Relaxed structures from a DFT study of N on O's site near the interface of amorphous HfO2 on amorphous InGa3Zn2O8

They can include metastable forms and reference structures, such as a clean host or a free molecule. Learned potentials proposed many of the starting structures, and made any amorphous part.

A periodic cell (Ga30Hf40In10NO159Zn20, charge +2, net moment 1 μB), relaxed in r2SCAN:
260
Lattice="11 0 0 0 11 0 0 0 25.96" pbc="T T T"
O 6.362 8.336 0.005
Ga 0.858 4.863 0.216
O 0.624 1.387 0.396
Ga 1.862 9.325 0.554
O 4.383 10.938 0.626
O 4.545 5.719 0.72
O 0.636 7.976 0.749
O 10.293 5.809 0.938
O 3.503 8.445 0.895
Zn 4.87 1.836 0.973
In 9.677 2.423 1.012
O 7.708 9.947 1.346
O 1.888 5.582 1.636
O 7.24 5.84 1.709
Zn 7.319 0.837 1.772
Zn 7.162 7.945 1.803
In 9.808 9.823 1.835
O 1.048 10.362 1.875
Ga 1.441 1.324 2.12
O 3.227 1.969 2.061
O 6.288 2.599 2.126
Zn 5.821 4.534 2.136
Ga 4.596 9.773 2.093
Zn 2.752 3.844 2.304
Ga 0.541 6.81 2.271
O 9.138 7.769 2.285
O 9.388 0.871 2.428
In 3.523 6.807 2.44
O 0.85 3.171 2.455
O 8.923 3.68 2.479
Ga 8.968 5.546 2.545
O 5.353 8.101 2.789
O 5.808 0.069 2.99
O 1.742 7.882 3.164
O 4.197 4.785 3.26
O 3.375 10.186 3.402
O 10.668 5.788 3.542
Zn 4.087 1.023 3.679
Zn 7.652 2.844 3.652
Ga 1.522 9.716 3.666
O 10.352 9.646 3.942
O 1.205 0.787 3.99
Ga 0.423 4.159 3.988
O 8.242 6.03 4.265
In 10.119 0.802 4.463
In 9.136 7.928 4.474
Ga 6.787 10.675 4.485
O 3.753 6.939 4.646
O 7.213 8.923 4.632
Ga 5.607 7.878 4.659
O 8.043 1.034 4.87
O 10.341 2.989 4.925
O 3.658 2.119 5.134
O 6.662 3.609 5.056
O 1.866 4.676 5.093
Ga 3.695 5.054 5.055
O 1.741 9.417 5.498
Ga 7.343 5.19 5.623
O 6.049 6.475 5.723
Ga 2.928 8.105 5.817
O 5.841 0.356 5.915
In 1.948 1.289 5.962
Zn 5.13 2.832 6.139
O 4.69 8.774 6.236
O 10.869 0.215 6.434
O 9.834 7.841 6.411
Zn 0.181 9.176 6.616
Ga 7.426 1.244 6.714
Ga 10.373 3.41 6.71
O 4.27 4.525 6.707
Zn 1.664 5.217 7.046
Ga 4.772 10.447 7.087
O 1.021 2.66 7.238
O 10.742 5.112 7.218
O 2.182 7.233 7.216
O 3.061 0.086 7.305
O 8.127 5.205 7.312
O 9.043 2.307 7.388
Zn 5.834 7.324 7.393
O 6.348 2.406 7.6
Ga 9.488 6.474 7.583
O 8.18 10.729 7.61
Ga 9.797 0.558 7.882
O 7.362 7.827 8.4
O 0.619 9.471 8.539
Ga 4.372 4.531 8.644
O 5.665 10.558 8.68
In 7.739 3.591 8.844
O 2.53 5.106 8.801
O 4.669 6.652 8.774
Ga 2.219 10.375 8.774
Ga 2.968 7.255 8.9
Ga 7.298 9.589 8.934
Zn 0.817 2.139 9.023
O 4.099 2.752 9.159
O 10.083 7.035 9.291
Zn 5.641 1.527 9.387
O 3.381 9.122 9.427
O 6.093 4.697 9.482
O 10.256 0.987 9.562
O 1.899 0.732 9.925
Ga 0.339 8.262 9.888
O 7.491 1.837 10.016
In 6.323 6.657 10.199
O 9.139 4.273 10.275
O 1.724 7.06 10.255
O 8.519 9.953 10.409
O 1.04 3.284 10.502
Ga 1.625 5.112 10.47
O 6.135 8.842 10.575
Ga 9.455 6.02 10.746
Ga 4.583 9.867 10.701
Ga 8.769 0.79 10.767
In 3.095 2.281 10.905
O 4.631 0.741 11.013
O 8.106 7.082 11.296
O 3.157 4.439 11.373
Zn 0.755 0.226 11.461
O 0.537 9.245 11.501
O 0.058 5.539 11.64
In 10.374 3.316 11.788
Ga 7.608 9.001 11.753
O 5.225 6.625 11.991
O 10.192 1.236 12.146
O 4.072 9.32 12.406
O 7.833 0.732 12.537
Ga 3.831 5.643 12.48
O 2.2 1.03 12.623
N 6.752 10.88 12.558
Zn 5.341 1.14 12.879
Ga 1.088 8.178 12.883
O 2.234 6.668 13.029
Zn 5.477 8.144 13.182
O 1.147 3.663 13.389
O 9.411 4.28 13.427
O 4.459 2.689 13.536
O 7.4 8.503 13.499
Zn 3.061 10.381 13.549
O 10.564 7.417 13.603
Zn 9.319 0.667 13.805
Hf 0.168 5.417 13.792
Hf 2.446 2.343 14.173
O 4.22 5.438 14.307
Zn 8.879 7.762 14.425
O 2.012 8.777 14.447
O 3.389 0.515 15.05
Hf 3.11 7.038 14.957
O 4.847 8.127 15.044
O 0.473 10.659 15.143
O 6.792 2.563 15.188
Hf 5.192 3.874 15.217
O 9.291 2.175 15.32
Hf 8.51 4.075 15.296
O 1.53 5.749 15.348
O 8.84 10.766 15.446
O 6.822 5.194 15.541
O 9.917 5.563 15.514
O 1.163 2.091 15.71
O 5.989 10.697 15.705
O 3.331 3.274 15.843
O 7.981 7.842 16.15
Hf 7.518 1.004 16.267
Hf 10.602 0.985 16.348
Hf 6.208 8.748 16.392
Hf 1.172 9.322 16.392
O 10.795 7.836 16.71
Hf 4.275 0.296 16.771
O 2.669 7.782 16.791
Hf 0.344 5.858 16.97
O 10.963 3.83 17.146
Hf 1.911 3.055 17.328
O 5.349 3.999 17.259
O 8.346 4.091 17.414
O 10.557 10.198 17.545
O 5.502 7.172 17.598
O 2.484 10.402 17.6
O 5.951 1.224 17.712
Hf 6.783 5.515 17.75
Hf 9.108 8.453 17.763
O 9.01 1.384 17.871
O 2.088 4.991 17.949
O 4.946 9.667 17.884
O 7.588 9.86 17.931
O 3.408 1.813 18.116
O 0.547 1.599 18.247
Hf 3.697 7.995 18.529
Hf 9.836 3.256 18.694
O 8.242 6.795 18.652
Hf 5.285 2.871 18.946
O 10.741 5.893 18.911
O 1.682 7.69 19.194
Hf 10.072 0.101 19.325
Hf 2.763 0.346 19.541
O 6.127 4.737 19.524
Hf 6.516 10.988 19.468
O 10.01 8.706 19.596
O 3.789 6.338 19.653
O 6.966 2.108 19.87
Hf 1.664 5.658 19.871
O 4.703 0.914 20.097
O 0.723 3.79 20.081
O 8.851 4.352 20.068
O 3.445 9.455 20.082
O 0.891 10.674 20.15
O 8.334 10.831 20.338
O 9.93 1.875 20.393
Hf 9.377 6.319 20.399
O 4.141 3.427 20.497
Hf 0.827 8.705 20.706
O 6.173 9.71 21.032
O 2.333 1.619 21.111
Hf 4.643 5.306 21.239
O 0.264 6.745 21.319
Hf 7.599 3.346 21.366
O 8.12 7.616 21.364
Hf 0.525 2.354 21.493
O 2.548 5.554 21.716
Hf 4.383 9.022 21.939
Hf 8.154 9.554 21.928
O 5.275 7.16 22.027
O 10.296 9.52 22.008
Hf 4.184 2.03 22.102
O 6.519 4.874 22.053
O 2.306 8.386 22.148
O 8.981 5.435 22.312
O 6.185 2.155 22.507
O 4.159 10.959 22.53
O 4.163 3.993 22.946
Hf 7.223 6.615 22.948
O 8.677 2.774 22.97
O 0.446 3.52 23.093
Hf 1.637 6.705 23.125
O 0.437 0.957 23.235
O 7.246 8.632 23.553
O 8.703 10.725 23.567
Hf 10.713 10.174 23.842
Hf 9.615 4.39 23.92
O 3.164 1.726 24.044
O 0.318 8.189 23.961
O 4.301 8.92 24.045
Hf 7.106 2.14 24.401
O 3.143 6.356 24.391
O 0.312 5.775 24.504
O 5.839 5.931 24.487
O 6.075 0.271 24.618
O 8.584 6.38 24.619
Hf 3.916 10.855 24.579
Hf 1.255 2.212 24.658
Hf 4.162 4.475 24.854
O 1.905 10.287 24.952
O 8.061 3.826 25.153
Hf 7.507 9.963 25.205
O 5.439 2.967 25.375
Hf 10.199 7.349 25.419
Hf 4.693 7.445 25.381
O 10.69 3.496 25.513
O 2.34 3.829 25.534
O 9.632 9.385 25.558
Zn 7.24 5.428 25.825
O 8.192 1.182 25.87

A periodic cell (Ga30Hf40In10NO159Zn20, charge +2, net moment 1 μB), relaxed in r2SCAN:
260
Lattice="11 0 0 0 11 0 0 0 25.96" pbc="T T T"
O 6.334 8.357 0.004
Ga 0.849 4.86 0.209
O 0.619 1.395 0.415
Ga 1.845 9.342 0.568
O 4.38 10.931 0.638
O 4.542 5.71 0.74
O 0.525 8.076 0.844
O 10.304 5.83 0.948
O 3.473 8.436 0.902
Zn 4.876 1.825 0.983
In 9.671 2.42 1.016
O 7.725 9.932 1.343
O 1.879 5.598 1.625
O 7.222 5.829 1.718
Zn 7.333 0.819 1.786
Zn 7.131 7.941 1.792
In 9.817 9.773 1.835
O 1.074 10.389 1.912
Ga 1.439 1.326 2.135
O 3.227 1.965 2.078
Zn 5.781 4.529 2.078
Ga 4.576 9.774 2.109
O 6.277 2.601 2.165
Zn 2.738 3.845 2.278
Ga 0.542 6.809 2.291
O 9.394 0.849 2.421
In 3.524 6.79 2.447
O 9.063 7.728 2.352
O 0.844 3.172 2.467
O 8.916 3.685 2.489
Ga 8.946 5.561 2.564
O 5.331 8.095 2.802
O 5.808 0.062 2.997
O 1.757 7.874 3.188
O 4.184 4.747 3.272
O 3.384 10.194 3.45
O 10.659 5.792 3.557
Zn 4.09 1.045 3.699
Zn 7.624 2.879 3.668
Ga 1.53 9.717 3.685
O 10.334 9.616 3.949
O 1.197 0.801 4.023
Ga 0.38 4.145 3.991
O 8.241 5.956 4.33
In 10.102 0.775 4.452
In 9.082 7.902 4.511
Ga 6.752 10.663 4.511
O 3.741 6.878 4.66
Ga 5.576 7.848 4.67
O 7.167 8.911 4.685
O 8.031 0.996 4.874
O 10.297 2.976 4.935
O 1.828 4.626 5.115
Ga 3.658 4.982 5.066
O 3.664 2.168 5.151
O 6.768 3.476 5.252
O 1.701 9.382 5.512
Ga 7.332 5.154 5.704
O 6.047 6.453 5.739
Ga 2.873 8.049 5.788
O 5.791 0.394 5.927
In 1.92 1.38 5.962
Zn 5.116 2.813 6.242
O 4.636 8.749 6.223
O 10.828 0.214 6.442
O 9.743 7.846 6.466
Zn 0.13 9.155 6.605
Ga 7.405 1.308 6.678
Ga 10.287 3.424 6.714
O 4.277 4.515 6.734
Zn 1.573 5.194 7.039
Ga 4.685 10.43 7.041
O 0.944 2.694 7.249
O 10.649 5.127 7.221
O 2.107 7.186 7.182
O 2.994 0.122 7.281
O 8.964 2.333 7.419
O 8.04 5.218 7.434
Zn 5.769 7.296 7.4
O 8.098 10.771 7.627
Ga 9.413 6.486 7.658
O 6.351 2.346 7.771
Ga 9.742 0.546 7.862
O 7.285 7.822 8.444
O 0.506 9.454 8.539
O 5.574 10.502 8.646
Ga 4.293 4.533 8.69
Ga 2.106 10.376 8.722
O 2.44 5.092 8.792
O 4.604 6.621 8.782
Ga 2.888 7.22 8.862
Ga 7.211 9.6 8.923
Zn 0.746 2.179 9.036
In 7.664 3.594 8.979
O 4.004 2.734 9.123
Zn 5.496 1.446 9.326
O 3.316 9.099 9.25
O 10.001 7.025 9.383
O 10.107 1.115 9.529
O 6.011 4.68 9.575
O 1.782 0.72 9.887
Ga 0.298 8.255 9.933
In 6.278 6.68 10.203
O 1.704 7.062 10.272
O 9.079 4.211 10.388
O 8.378 10.052 10.365
Ga 1.598 5.098 10.5
O 7.224 1.858 10.638
O 0.993 3.255 10.553
O 6.094 8.851 10.647
Ga 4.465 9.785 10.587
Ga 8.746 0.821 10.755
O 4.559 0.653 10.91
In 3.035 2.257 10.895
Ga 9.431 5.968 10.852
O 3.196 4.433 11.283
O 8.046 7.043 11.402
Zn 0.77 0.198 11.53
O 0.632 9.265 11.468
O 0.07 5.501 11.641
Ga 7.793 8.925 11.764
In 10.407 3.242 11.95
O 5.235 6.589 11.998
O 9.974 1.094 12.196
O 3.522 9.139 12.162
Zn 5.897 1.603 12.283
Ga 3.91 5.499 12.512
O 2.251 1.054 12.556
Ga 1.601 8.288 12.731
O 2.415 6.59 13.047
Zn 5.145 8.197 13.003
O 9.035 9.18 13.053
O 6.457 9.683 13.101
N 5.756 10.848 13.133
Zn 3.742 10.678 13.34
O 4.556 2.758 13.379
O 1.22 3.634 13.35
O 9.491 4.369 13.458
O 0.027 7.441 13.599
Hf 0.319 5.48 13.797
Zn 9.693 10.788 13.762
Hf 2.555 2.324 14.128
O 4.355 5.432 14.323
Zn 9.389 7.946 14.484
O 2.184 8.74 14.513
O 3.378 0.504 15.036
Hf 3.217 7.013 15.006
O 4.955 8.123 14.974
O 0.351 10.621 15
O 6.879 2.636 15.058
Hf 5.283 3.873 15.193
Hf 8.628 4.192 15.34
O 1.689 5.639 15.376
O 9.321 2.324 15.456
O 10.053 5.683 15.515
O 8.845 10.882 15.516
O 1.211 2.055 15.643
O 6.883 5.239 15.611
O 3.435 3.219 15.794
O 6.034 10.717 15.759
O 8.107 8.036 15.951
Hf 7.558 1.147 16.227
Hf 10.588 1.042 16.301
Hf 1.257 9.361 16.258
Hf 6.277 8.775 16.378
Hf 4.307 0.307 16.743
O 10.888 7.893 16.663
O 2.682 7.727 16.828
Hf 0.51 5.935 16.981
O 0.061 3.902 17.083
Hf 1.96 3.064 17.243
O 5.402 3.971 17.254
O 8.425 4.179 17.455
O 10.574 10.239 17.533
O 2.496 10.409 17.542
O 5.54 7.19 17.566
O 5.977 1.251 17.693
Hf 9.157 8.475 17.721
Hf 6.804 5.501 17.768
O 9.04 1.459 17.867
O 4.967 9.689 17.916
O 2.189 4.957 17.997
O 7.598 9.782 17.969
O 3.421 1.819 18.089
O 0.59 1.669 18.221
Hf 3.736 7.99 18.529
O 8.268 6.815 18.561
Hf 9.966 3.432 18.713
Hf 5.273 2.852 18.942
O 10.749 5.752 18.886
O 1.697 7.617 19.168
Hf 10.048 0.224 19.256
Hf 6.5 10.955 19.426
Hf 2.73 0.364 19.496
O 6.145 4.694 19.557
O 10.064 8.505 19.57
O 3.858 6.364 19.682
O 6.942 2.064 19.87
Hf 1.717 5.627 19.898
O 4.676 0.894 20.07
O 0.756 3.793 20.142
O 8.856 4.415 20.106
O 3.366 9.454 20.073
O 0.844 10.688 20.106
O 8.358 10.803 20.289
O 9.923 1.955 20.371
Hf 9.414 6.402 20.376
O 4.132 3.423 20.503
Hf 0.866 8.71 20.643
O 6.158 9.716 21.017
O 2.322 1.594 21.11
Hf 7.599 3.33 21.304
Hf 4.695 5.296 21.25
O 0.316 6.733 21.302
O 8.072 7.632 21.321
Hf 0.52 2.333 21.514
O 2.6 5.557 21.733
Hf 4.367 9.018 21.931
Hf 8.147 9.563 21.902
O 5.284 7.163 22.047
O 10.293 9.468 21.991
Hf 4.182 2.017 22.086
O 6.571 4.874 22.071
O 2.307 8.387 22.145
O 9.057 5.555 22.348
O 6.184 2.147 22.502
O 4.161 10.95 22.532
O 8.69 2.8 22.924
Hf 7.245 6.631 22.948
O 4.191 3.978 22.952
O 0.464 3.51 23.109
Hf 1.643 6.709 23.11
O 0.43 0.947 23.243
O 7.258 8.645 23.546
O 8.7 10.742 23.54
Hf 10.699 10.158 23.812
Hf 9.625 4.393 23.886
O 3.163 1.723 24.043
O 0.359 8.194 23.991
O 4.29 8.916 24.041
Hf 7.106 2.151 24.382
O 3.134 6.343 24.405
O 0.319 5.778 24.506
O 5.832 5.935 24.499
O 6.071 0.279 24.621
Hf 3.921 10.855 24.58
Hf 1.256 2.2 24.672
O 8.568 6.417 24.658
Hf 4.163 4.467 24.848
O 1.907 10.304 24.971
O 8.057 3.841 25.111
Hf 7.507 9.965 25.195
O 5.446 2.967 25.395
Hf 10.205 7.343 25.41
Hf 4.677 7.443 25.375
O 10.678 3.5 25.515
O 9.611 9.38 25.525
O 2.343 3.817 25.555
Zn 7.247 5.43 25.825
O 8.179 1.196 25.874

A periodic cell (Ga30Hf40In10NO159Zn20, charge +1), relaxed in r2SCAN:
260
Lattice="11 0 0 0 11 0 0 0 25.96" pbc="T T T"
O 6.297 8.361 0.002
Ga 0.861 4.811 0.232
O 0.626 1.328 0.359
Ga 1.837 9.337 0.54
O 4.524 5.733 0.738
O 4.31 10.99 0.668
O 0.555 8.037 0.804
O 3.481 8.457 0.91
Zn 4.779 1.895 0.977
O 10.287 5.816 0.966
In 9.69 2.455 1.063
O 7.687 9.949 1.327
Zn 7.276 0.845 1.725
O 1.861 5.517 1.691
O 7.199 5.87 1.71
Zn 7.096 7.969 1.779
In 9.8 9.82 1.785
O 1.077 10.376 1.904
Ga 1.43 1.326 2.078
Zn 5.721 4.589 2.062
Ga 4.537 9.793 2.105
O 3.186 2.054 2.175
O 6.219 2.64 2.154
O 0.618 3.083 2.332
Ga 0.54 6.789 2.266
O 9.056 7.781 2.307
O 9.338 0.867 2.427
Ga 8.915 5.619 2.531
In 3.504 6.79 2.459
O 8.908 3.73 2.57
Zn 2.68 3.868 2.7
O 5.278 8.104 2.863
O 5.808 0.089 3.031
O 1.746 7.867 3.158
O 4.278 4.931 3.389
O 3.375 10.2 3.477
Zn 7.528 2.926 3.633
O 10.618 5.831 3.567
Zn 4.089 1.055 3.702
Ga 1.528 9.685 3.684
Ga 0.224 4.109 3.848
O 10.359 9.66 3.917
O 1.21 0.817 3.995
O 8.197 6.077 4.298
In 10.123 0.842 4.412
In 9.106 7.98 4.449
Ga 6.812 10.715 4.511
O 1.945 4.287 4.589
Ga 5.538 7.902 4.708
O 7.164 8.941 4.708
O 3.557 6.957 4.872
O 8.1 1.03 4.957
O 10.33 3.01 5.016
O 6.669 3.582 5.18
Ga 3.511 5.102 5.164
O 3.741 2 5.301
Ga 7.291 5.224 5.616
O 1.687 9.406 5.554
O 5.969 6.481 5.766
In 1.929 1.244 5.949
O 6 0.343 6.042
Ga 2.855 8.138 6.073
Zn 5.108 2.949 6.244
O 4.669 8.781 6.323
O 10.837 0.3 6.395
O 9.768 7.987 6.418
Zn 0.091 9.341 6.659
Ga 7.597 1.266 6.8
Ga 10.465 3.549 6.752
O 4.097 4.595 6.854
Ga 4.812 10.472 7.089
O 10.705 5.279 7.191
O 3.104 0.088 7.347
O 8.078 5.237 7.318
O 0.857 2.427 7.433
Zn 5.707 7.32 7.428
O 9.126 2.451 7.507
Ga 9.225 6.684 7.579
O 6.412 2.42 7.666
O 2.173 7.58 7.685
O 8.423 0.019 8.024
Ga 10.285 0.955 8.034
Zn 1.067 6.03 8.194
O 7.463 7.753 8.24
O 0.548 9.905 8.581
O 5.803 10.505 8.644
Ga 4.289 4.762 8.79
Ga 7.467 9.518 8.796
Zn 1.907 2.718 8.948
In 7.779 3.646 8.857
Ga 2.317 10.437 8.879
O 4.666 6.796 8.959
O 3.881 2.93 9.085
O 10.327 7.075 9.13
Zn 5.572 1.566 9.17
Ga 2.959 7.531 9.428
O 6.085 4.71 9.524
O 2.479 5.591 9.503
O 3.579 9.314 9.617
O 2.15 0.885 9.938
O 10.348 1.196 9.888
Ga 10.889 8.838 9.96
O 9.043 9.556 10.082
O 7.474 1.887 10.221
O 9.263 4.221 10.206
In 6.457 6.686 10.191
Ga 8.718 0.54 10.35
O 6.567 9.008 10.543
Ga 9.739 5.958 10.556
O 1.455 7.924 10.577
O 1.377 3.309 10.703
Ga 4.961 10.021 10.738
O 5.007 0.907 10.9
O 8.344 6.974 11.081
In 3.395 2.253 11.17
Zn 0.865 0.545 11.306
Ga 2.012 5.041 11.348
O 3.719 4.29 11.519
O 0.128 5.452 11.611
Ga 8.12 8.79 11.648
In 10.478 3.25 11.768
O 0.172 9.703 11.763
Zn 6.518 1.997 11.998
O 5.565 6.571 12.043
O 8.446 10.876 12.141
O 4.546 9.4 12.406
Ga 1.151 8.135 12.495
Ga 5.031 4.951 12.594
O 2.682 1.044 12.706
O 10.928 1.445 12.793
O 2.16 6.455 12.77
N 7.397 0.552 12.899
O 5.83 3.384 13.127
Zn 5.805 8.135 13.248
O 1.276 3.774 13.311
Zn 10.151 10.639 13.253
O 10.602 7.451 13.353
O 7.726 8.479 13.371
O 9.599 4.187 13.543
Zn 3.448 10.362 13.545
Hf 0.196 5.507 13.781
O 2.107 8.711 14.071
Hf 1.693 2.034 14.166
O 4.202 5.233 14.258
Zn 9.061 7.683 14.569
Hf 3.165 6.942 14.652
Hf 7.032 0.692 14.83
O 10.983 10.417 14.938
O 4.991 7.764 14.951
O 2.775 0.055 15.206
O 5.261 1.71 15.236
Hf 5.055 3.683 15.249
O 1.585 5.781 15.282
O 8.493 2.126 15.357
O 5.639 10.257 15.419
O 2.934 3.02 15.473
Hf 8.727 4.141 15.493
O 6.878 4.789 15.47
O 9.965 5.836 15.481
O 8.406 10.512 15.539
O 0.593 1.814 15.824
Hf 1.381 9.462 16.043
Hf 9.847 0.751 16.189
O 7.966 7.703 16.169
O 2.7 7.823 16.53
Hf 6.183 8.608 16.477
Hf 4.29 0.299 16.606
O 10.907 8.014 16.655
O 10.911 3.97 16.939
Hf 0.502 6.053 16.973
Hf 1.758 2.969 17.192
O 5.208 3.964 17.215
O 8.39 4.266 17.523
O 5.396 7.09 17.596
O 2.337 10.329 17.627
O 10.242 10.315 17.617
O 5.91 1.073 17.692
Hf 6.748 5.49 17.818
Hf 9.1 8.45 17.779
O 4.836 9.652 17.84
O 9.4 1.732 17.944
O 3.41 1.822 17.909
O 2.068 4.856 17.948
O 7.41 9.552 18.011
Hf 3.583 8.012 18.418
O 0.932 1.772 18.68
O 8.148 6.783 18.675
Hf 9.963 3.587 18.783
O 10.659 5.725 18.829
Hf 5.217 2.734 18.852
O 1.596 7.54 18.976
Hf 10.067 0.401 19.324
Hf 6.44 10.906 19.312
Hf 2.575 0.485 19.398
O 6.067 4.67 19.485
O 3.76 6.379 19.645
O 10.065 8.348 19.571
O 6.888 2.015 19.845
Hf 1.706 5.62 19.879
O 4.562 0.874 20.015
O 3.208 9.386 20.043
O 8.753 4.458 20.133
O 0.779 10.671 20.149
O 8.353 10.76 20.171
O 0.64 3.919 20.261
O 4.123 3.383 20.445
Hf 9.382 6.421 20.393
O 9.784 2.076 20.517
Hf 0.895 8.69 20.559
O 6.114 9.71 20.99
O 2.287 1.607 21.175
Hf 4.685 5.27 21.177
Hf 7.603 3.225 21.295
O 0.349 6.72 21.255
O 8.026 7.637 21.321
Hf 0.498 2.377 21.528
O 2.595 5.526 21.716
Hf 8.095 9.568 21.848
Hf 4.318 9.003 21.857
O 10.257 9.45 21.937
Hf 4.164 1.978 22.028
O 6.584 4.85 22.001
O 5.252 7.138 21.998
O 2.259 8.362 22.139
O 9.077 5.598 22.388
O 6.18 2.111 22.509
O 4.146 10.924 22.513
O 4.196 3.954 22.908
Hf 7.212 6.614 22.92
O 8.646 2.809 22.989
O 0.44 3.518 23.134
Hf 1.602 6.682 23.075
O 0.39 0.942 23.228
O 7.23 8.639 23.527
O 8.668 10.725 23.506
Hf 10.663 10.14 23.747
Hf 9.596 4.403 23.918
O 0.3 8.167 23.949
O 3.157 1.696 24.034
O 4.281 8.898 24.001
Hf 7.082 2.174 24.404
O 3.103 6.339 24.39
O 0.308 5.768 24.538
O 5.798 5.936 24.47
Hf 1.245 2.18 24.645
Hf 3.915 10.838 24.553
O 6.053 0.275 24.654
O 8.533 6.433 24.677
Hf 4.123 4.465 24.791
O 1.917 10.259 24.932
O 8.024 3.866 25.154
Hf 7.487 9.946 25.159
Hf 4.642 7.44 25.346
O 5.408 2.987 25.398
Hf 10.192 7.336 25.401
O 10.662 3.481 25.522
O 2.32 3.808 25.487
O 9.604 9.391 25.52
Zn 7.195 5.462 25.816
O 8.174 1.228 25.883
